{"formula": "MgFe2PdO6", "sg": "R3", "xc": "r²SCAN+U", "shear modulus [GPa]": 88, "E [GPa]": 229}
{"formula": "RuN3F2", "sg": "P-1", "xc": "r²SCAN+rVV10", "shear modulus [GPa]": 11, "E [GPa]": 28}
{"formula": "Ti2Nb2CN3", "sg": "R-3m", "xc": "r2SCAN", "shear modulus [GPa]": 186, "E [GPa]": 462}
{"formula": "Al4Si3O12", "sg": "Pnma", "xc": "r2SCAN", "shear modulus [GPa]": 88, "E [GPa]": 203}
{"formula": "RbBaTiNbO6", "sg": "R3m", "xc": "r2SCAN", "shear modulus [GPa]": 35, "E [GPa]": 95}
{"formula": "Pb2TiVO6", "sg": "I4mm", "xc": "r²SCAN+U", "shear modulus [GPa]": 46, "E [GPa]": 113}
{"formula": "LiO", "sg": "C2/m", "xc": "r2SCAN", "shear modulus [GPa]": 24, "E [GPa]": 64}
{"formula": "Ni2SiO6", "sg": "P-31m", "xc": "r2SCAN", "shear modulus [GPa]": 171, "E [GPa]": 428}